Simulation summary

We ran r²SCAN molecular dynamics on one impact of a neutral 50 eV Ar atom on alpha-cristobalite SiO2 (101) (fluorine coverage: 4.9 atoms/nm²) (at normal incidence onto a 0 K slab, aimed 0.1 Å from the highest Si, flight line 0.72 Å from F (1.3 Å above the top) and 0.10 Å from Si (0.1 Å below the top), depth below the top host atom, heights above it negative) (remark: one trajectory, not a mean) and found that its instantaneous separation r between the projectile and its nearest neighbour at 0.8 fs is 3.23 Å, its instantaneous separation r between the projectile and its nearest neighbour at 5 fs is 2.60 Å, its instantaneous separation r between the projectile and its nearest neighbour at 9.2 fs is 1.99 Å, its instantaneous separation r between the projectile and its nearest neighbour at 13.5 fs is 1.52 Å, its instantaneous separation r between the projectile and its nearest neighbour at 16.1 fs is 1.44 Å and its instantaneous separation r between the projectile and its nearest neighbour at 19.2 fs is 1.63 Å.

We ran r²SCAN molecular dynamics on one impact of a neutral 25 eV C atom on adsorbate-free buckled-dimer Si(100)-p(2×2) surface (projectile launched perpendicular to the surface, aimed to miss top-layer silicon by 1.79 Å and silicon 1.4 Å deep by 0.84 Å, 0 K substrate, depths taken from the highest host atom, negative above it) (remark: one trajectory, not a mean) and found that its instantaneous separation r between the projectile and its nearest neighbour at 18.4 fs is 1.21 Å, its instantaneous separation r between the projectile and its nearest neighbour at 19 fs is 1.21 Å, its instantaneous separation r between the projectile and its nearest neighbour at 39.3 fs is 1.36 Å, its instantaneous separation r between the projectile and its nearest neighbour at 71.4 fs is 1.71 Å, its instantaneous separation r between the projectile and its nearest neighbour at 163.8 fs is 1.56 Å and its instantaneous separation r between the projectile and its nearest neighbour at 286.3 fs is 1.87 Å.

When one impact of a neutral 50 eV Ar atom on fluorinated monoclinic HfO2(-111) surface with 18.3 F atoms per nm² (incident along the surface normal, path 1.88 Å from F at 1.8 Å above the top and 1.18 Å from F at 1.2 Å above the top, substrate at 0 K, depths relative to the highest host atom, positive downward) is calculated with r²SCAN molecular dynamics (remark: one trajectory, not a mean), the instantaneous separation r between the projectile and its nearest neighbour at 0.8 fs is 3.23 Å, the instantaneous separation r between the projectile and its nearest neighbour at 5 fs is 2.73 Å, the instantaneous separation r between the projectile and its nearest neighbour at 9.2 fs is 2.24 Å, the instantaneous separation r between the projectile and its nearest neighbour at 13.5 fs is 1.76 Å, the instantaneous separation r between the projectile and its nearest neighbour at 18.3 fs is 1.57 Å and the instantaneous separation r between the projectile and its nearest neighbour at 23.7 fs is 1.95 Å.